- Hf6Ge2N (space group P-31m): LDA calculated band gap 0.00 eV
- Hf2IrPdSi2 (space group P2_1/c), superlattice, 2/2 stacking: vdW-DF3-opt2 calculated band gap 0.00 eV
- AlB2-type niobium diboride: HSEsol calculated band gap 0.00 eV [measured: band gap 0 eV (AlB2 type, a metal, no gap)]
- CaSb2O4 (space group C2/m): r²SCAN calculated band gap 2.49 eV
- SrCaGe2O6 (space group Pmma), 2 + 2 superlattice: HSE06 calculated band gap 2.42 eV
- GdLuTi4Ir4 (space group P4/nmm), superlattice, 2/2 stacking: HSE06 calculated band gap 0.00 eV
- CoCu2 (space group Cmcm): PBEsol calculated band gap 0.00 eV
- cubic Laves phase TaCr2: PBEsol calculated band gap 0.00 eV
- dizirconium carbide (space group P-3m1): PBEsol calculated band gap 0.00 eV
- FeNiZn4CdAg (space group Pmm2), 2 + 2 superlattice: SOGGA calculated band gap 0.00 eV
- SnZnTeSe (space group P3m1): M06-HF calculated band gap 4.64 eV
- PdPt2NiGe2 (space group P3m1): PBEsol calculated band gap 0.00 eV
- Ga3AsSb2 (space group F222): PBEsol calculated band gap 0.00 eV
- CdZn5Se3S3 (space group R3), superlattice, 1/1 stacking: CAM-B3LYP (remark: doubtful: differences from other cells or methods may come from unequal k-meshes, smearings or other settings) calculated band gap 5.00 eV
- L12 TiRh3: PBEsol calculated band gap 0.00 eV [measured: band gap 0 eV (a metal, no gap)]
- LaZnAlGaGe (space group P4mm), superlattice, 1/1 stacking: revTPSS calculated band gap 0.00 eV